At the r²SCAN level, Nd2Zr2O7 [Fd-3m] (at 300 K) shows a cubic forces at classical thermal displacements percent of harmonic of 14, a four phonon percent of heat carrying phonons scattering of 14 and a tunnelling percent of conductivity of 33.